Simulation summary

compound & symmetry & system & theory & result \\
\hline
La$_{2}$CaSe$_{4}$ & Fd-3m, No. 227 & temperature: 300, grain: 50 & r²SCAN+rVV10 & lattice thermal conductivity along [001] at 300 K obtained by solving the BTE with r2SCAN force constants 2.92 W m-1 K-1; phonon thermal conductivity at 50 nm grain size normalized to the bulk value (r2SCAN with dispersion, 300 K) 55.1 % \\
C36 Ni$_{2}$Mg & P6$_{3}$/mmc, No. 194 & - & DFT-r2SCAN & D$_{calc}$ 6.14 g/cc; E$_{compound}$ − E$_{competing}$ phases -66 meV atom⁻¹; atomisation energy per atom 3.84 eV per atom; density of states at the Fermi level 0.75 per eV per atom \\
In$_{4}$SbS$_{8}$ & Cm, No. 8 & (40-1) slab & DFT-PBEsol & specific surface energy 0.08 J/m2 \\
USc$_{2}$O$_{6}$ & P4$_{2}$/mnm, No. 136 & - & Boltzmann equation in r²SCAN & fraction of the phonon thermal conductivity carried by interband tunneling at 300 K (r2SCAN BTE) 5.20 %; lattice thermal conductivity anisotropy ratio κ$_{max}$/κ$_{min}$ at 300 K (BTE, r2SCAN) 1.06; 300 K lattice thermal conductivity (LTC) in the lowest-κ direction from r2SCAN Boltzmann transport calculations 8.50 W m-1 K-1; average frequency-normalised phonon linewidth at 300 K (Boltzmann transport, r2SCAN) 1.82 %; orientation-averaged phonon thermal conductivity at 300 K from r²SCAN Boltzmann transport calculations 8.85 W m-1 K-1 \\
Ni$_{4}$MgO$_{8}$ & R-3m, No. 166 & - & r²SCAN+DMFT at 600 K with no U on the anions & photon energy at α = 5 × 10⁴ cm⁻¹ for an insulator in DMFT 1.7 eV; share of incident solar energy absorbed by a 200 nm thin film in DMFT 64.2 %; DMFT absorption coefficient at 633 nm 13.8 per μm; reflectivity at 633 nm (DMFT) 36 % \\
Ti$_{3}$Ba$_{4}$O$_{10}$ & Fmm2, No. 42 & - & DFT-r2SCAN & κ$_{L}$ along a at 300 K (BTE, r2SCAN) 4.22 W m-1 K-1; r2SCAN lattice thermal conductivity κ$_{L}$ in the b direction at 300 K from the phonon Boltzmann equation 2.39 W m-1 K-1; lattice thermal conductivity along [001] at 300 K obtained by solving the BTE with r2SCAN force constants 3.76 W m-1 K-1; Λ at κ$_{cum}$/κ$_{L}$ = 0.5 (r2SCAN phonon BTE, 300 K) 25.9 nm; r2SCAN-BTE orientationally averaged lattice thermal conductivity at 300 K in the isotopically pure limit 3.46 W m-1 K-1; four-phonon scattering fraction for heat-carrying modes at 300 K from the Boltzmann transport equation with r2SCAN 7.0 % \\
SrSc2S4 & Pnma & - & Boltzmann equation in r²SCAN+rVV10 & fraction of the phonon thermal conductivity carried by interband tunneling at 300 K (r2SCAN BTE) 7.57 %; lattice thermal conductivity anisotropy ratio κ$_{max}$/κ$_{min}$ at 300 K (BTE, r2SCAN) 2.16; 300 K lattice thermal conductivity (LTC) in the lowest-κ direction from r2SCAN Boltzmann transport calculations 3.01 W m-1 K-1; average frequency-normalised phonon linewidth at 300 K (Boltzmann transport, r2SCAN) 1.27 %; orientation-averaged phonon thermal conductivity at 300 K from r²SCAN Boltzmann transport calculations 4.21 W m-1 K-1 \\
GaZnLuO$_{4}$ & R3m, No. 160 & - & AMSET without the carriers' screening of phonons (r²SCAN's bands fitted to HSE06's, with spin-orbit coupling) & AMSET hole drift mobility at T = 600 K 1 cm² V⁻¹ s⁻¹; maximum p-type power factor at 600 K from AMSET 7.2 μW/(cm K²); Seebeck coefficient calculated with AMSET at 600 K and a hole concentration of 10¹⁹ cm⁻³ 626 μV/K; figure of merit zT at 600 K and optimal hole doping, using an assumed value of κ$_{l}$ 0.40; hole mobility μ$_{h}$ at 600 K along the second-highest-mobility axis (AMSET) 1 cm² V⁻¹ s⁻¹; hole POP scattering rate at 600 K (undoped crystal) 577.1 per ps \\